Simulation summary

With r2SCAN+rVV10, we obtain for RbPH2Cl8 (No. 2) a DOS-weighted average of E − E_VBM over occupied Cl 3p states of -1.92 eV.

With DFT (r2SCAN), we obtain for V2MoRh (No. 123) a cell volume per atom of 14.0 A^3/atom.

Calculations on FrMgPO4·6H2O (No. 216) with DFT (r2SCAN) yield an energy above the convex hull of 0.0 meV/atom, a density of 2.96 g cm⁻³ and a heat of formation with spin-orbit effects included of -1.529 eV per atom.

With DFT (r2SCAN), we obtain for ScPtGe (No. 186) a mean Bader charge on scandium atoms of 1.65 e, a mean Bader charge on platinum atoms of -1.50 e and a mean Bader charge on germanium atoms of -0.14 e.

Calculations on Pd3(AsO4)2 (No. 2) with DFT (r2SCAN) yield a C44 of 35.4 GPa, a C55 of 27.5 GPa, a C66 of 60.4 GPa, a C14 of -17.0 GPa, a C15 of 33.2 GPa and a C16 of -37.8 GPa.

With DFT (r2SCAN), we obtain for CuZrF6 (No. 2) an occupation n_3d per Cu atom of 9.1, a DOS-weighted average of E − E_VBM over occupied Cu 3d states of -2.10 eV, an occupation n_4d per Zr atom of 1.5, a DOS-weighted average of E − E_VBM over occupied Zr 4d states of -5.07 eV, an occupation n_2p per F atom of 5.6 and a DOS-weighted average of E − E_VBM over occupied F 2p states of -4.18 eV.

Calculations on CaNbF6 (No. 2) with DFT (r2SCAN) yield a shortest Nb–F distance of 1.98 Å and a shortest Ca–F distance of 2.25 Å.

Calculations on Bi3OTe3 (No. 176) with r2SCAN+rVV10 yield a ħω_p of 4.18 eV, a Fermi velocity vF (rms) of 11.0 ×10⁵ m/s, a product of resistivity and mean free path of 32.8 ×10⁻¹⁶ Ω m², a smallest intraband plasma frequency of 0.72 eV, a Drude plasma energy (maximum over directions) of 7.17 eV and a resistivity–mean free path product along the best axis of 11.2 ×10⁻¹⁶ Ω m².